Simulation summary

At the HSE06@PBE level, a sheet of In2TeSe (P3m1) (1 layer) shows a theoretical Eg of 1.8 eV.